Calculated properties

OH-covered a-InGaZnO4 with 6.9 OH nm⁻², reaction O-H* + O-Ti(OiPr)3* → (O)2Ti(OiPr)2* + iPrOH (later ligand exchange; following O-H* + Ti(OiPr)4 → O-Ti(OiPr)3* + iPrOH; the grafted Ti is bonded to one O and one OH of the surface), 1.16 nm² supercell by r2SCAN+rVV10 (remark: one patch of a glass that a learned potential made) -> d(H–O) at the TS (bond formed) 1.77 angstrom, transition-state interatomic distance of the O–H bond broken in the reaction 0.99 angstrom, transition-state interatomic distance of the Ga–O bond broken in the reaction 2.41 angstrom, transition-state interatomic distance of the Ti–O bond broken in the reaction 4.33 angstrom, lower bound on the TS imaginary frequency 77 cm⁻¹
vapor-phase ligand metathesis of TaF5 with SiH2Cl2 giving TaHF4 and SiHCl2F by ωB97X-D3(BJ) -> ΔS_rxn at 298 K and 1 bar 14.6 J/(mol K), change in zero-point energy on reaction 0.2 kJ mol⁻¹
isolated slab with 6 metal-atom layers built from bulk P42/nmc ZrO2 in the (101) orientation, indexed on a 3.6 × 3.6 × 5.2 Å cell, 1×2 cell, bare, doped with 2 Y for Zr and 1 O vacancy per 91 Å² cell, dopants in the middle layers by r2SCAN+rVV10 (remark: not checked against measurements) -> energy of solution of cubic bixbyite Y2O3 with formation of monoclinic ZrO2 0.045 eV per Y, size of the change in the vacuum-level discontinuity caused by doping 0.22 eV
surface step AlH3(N(CH3)3)* → AlH2(N(CH3)3)* + H* on the Ir(111) surface by harmonic transition-state theory on r2SCAN+rVV10//rev-vdW-DF2 (remark: the same calculation in rev-vdW-DF2 missed its lab check on barriers; it probably has a faster way to split) -> log10 k_fwd (s⁻¹) at 200 °C 12.0, log10 k_fwd (s⁻¹) at 300 °C 12.2, log10 k_fwd (s⁻¹) at 400 °C 12.4, log10 of the reverse rate constant in s⁻¹ at 300 °C, per site at unit coverages 11.5, log10 of the reactive sticking probability at 300 °C 0.0
the aqueous equilibrium [WO4]²⁻ + C3H4O4 ⇌ [WO2(C3H2O4)(OH)2]²⁻, ligand, in any protonation state: malonate by ωB97M-V/SMD//B3LYP-D4 with 12 explicit outer waters plus a DLPNO-CCSD(T) correction found without them (remark: not checked against measurements, and ωB97M-V/SMD's mean absolute error on binding constants is 1.8 log units) -> log_10 K (25 °C) 5.7
gas-phase reaction AlFI2 → AlF + I2 by CCSD(T)//PBE0-D3(BJ) (remark: not checked against measurements) -> molar enthalpy of reaction at 298 K 331.2 kJ mol⁻¹
vanadium substituent on the W sublattice of unsupported monolayer 2H-WSe2 by HSE06 (remark: such values missed their lab check) -> (+/0) thermodynamic transition level above the valence band edge -0.15 eV, (+/0) thermodynamic transition level below the conduction band edge 2.22 eV, position of the +1/0 defect transition level relative to E_vac -5.62 eV, (0/−) thermodynamic transition level above the valence band edge 0.64 eV, (0/−) thermodynamic transition level below the conduction band edge 1.43 eV, position of the 0/-1 defect transition level relative to E_vac -4.83 eV
rhodium aluminide (space group Pm-3m, no. 221), F_i center, ground-state configuration, F adjacent to 2 Al by r²SCAN -> closest F-Al contact 1.77 angstrom, distance between the F atom and the closest Al site of the perfect lattice 1.49 angstrom
wurtzite-structure GaN with 33.3% of its cation sites occupied by Gd, (0001) film, +2% epitaxial strain, one Ga32Gd16N48 SQS supercell, single-domain state by r²SCAN (remark: not checked against measurements) -> stiffness matrix element C11 211 GPa, stiffness matrix element C12 107 GPa, stiffness matrix element C13 103 GPa, stiffness matrix element C33 208 GPa, stiffness matrix element C44 67 GPa
gaseous Sn(GeH3)Cl3 by PBE0-D3(BJ) -> Sn-Ge bond length (central atom to ligand) 2.598 angstrom, Sn-Cl bond length (central atom to ligand) 2.319 angstrom, IAO charge on the central Sn 1.05 e, net Bader charge on the Sn center 1.56 e
α-cristobalite SiO2(101) terminated by 4.9 non-geminal single silanol groups per nm², reaction O-SiMe3* + Sn(NMe2)4 → O-Sn(NMe2)3* + SiMe3(NMe2) (inhibitor's displacement; following O-H* + SiMe3(NMe2) → O-SiMe3* + HNMe2; the grafted Si is bonded to one O of the surface), 1.63 nm² supercell by r2SCAN+rVV10 -> q_Bader of the reacting O atom at the TS -1.59 e, q_Bader of the reacting Si atom at the TS 2.96 e, q_Bader of the reacting Sn atom at the TS 2.13 e, q_Bader of the reacting N atom at the TS -1.37 e
gas-phase dissociation SeHEt⁺ → SeEt + H⁺ by ωB97M-V//ωB97X-D3(BJ) (remark: not checked against measurements) -> ΔE_diss(0 K) 7.87 eV
threefold-coordinated N with a dangling bond (bonded to three Al) near the Al2O3/Al0.25Ga0.75N(0001) interface, 1.1 Å into the Al0.25Ga0.75N from interface 2, the N face, (000-1), of Al0.25Ga0.75N against Al2O3, total charge +1, reaction: among the atoms of N-H + H on an anion, a step that breaks N-H, Al-O and O-H and forms N-H and O-H by HSE06 + transition-state theory with a kT/h prefactor (remark: one path at one site in one model; a more direct path may be much lower; not checked against measurements) -> log₁₀ of the forward reaction rate (s⁻¹) including zero-point energy at 125 °C -11.1, log₁₀ of the forward reaction rate (s⁻¹) including zero-point energy at 400 °C -1.1, log10 kr (s⁻¹, ZPE-corrected, T = 125 °C) 0.7, log10 kr (s⁻¹, ZPE-corrected, T = 400 °C) 5.9
bare (100)-oriented silicon surface with asymmetric dimers in a primitive (2×2) pattern, N atom (in C4H13N2Si; bonded to 2 C and Si) of reacted SiH(NMe2)3 (split into C4H13N2Si (on Si) and C2H6N (on Si)), 0.85 nm⁻² coverage by r2SCAN on r2SCAN+rVV10 geometries (remark: other products may be lower) -> net Bader charge of the nitrogen atom in the ground state -1.57 e, Bader atomic charge q(N) in the core-hole final state, hole charge counted -1.35 e, change in adsorbate Bader electron population from the ground state to the core-hole state (overestimates electron transfer) 0.39
wurtzite AlN with Zr on 6.25% of the cation sites and compensating vacancies on 2.08% of the cation sites, stress-free, one quasi-random Al44Zr3N48 cell, single domain by r²SCAN (remark: not checked against measurements) -> piezoelectric coefficient e33 2.06 C m⁻², piezoelectric coefficient e31 -0.60 C m⁻², piezoelectric coefficient e15 -0.27 C m⁻², effective piezoelectric stress coefficient e31,f of a clamped film -1.30 C m⁻²
Mo(HBr)(NH2)* dissociation to Mo(NH2)* + HBr* on β-Mo2N(001) (Mo/N termination) by RPBE//rev-vdW-DF2 -> activation energy from the adsorbed reactant 0.49 eV